Computed values

At the GGA-PBE level, an ultrathin sheet of ordered Bi2Te1.5S1.5 shows a ΔE_mix vs. isostructural 2D Bi2Te3 and 2D Bi2S3 of 40.90 meV/atom.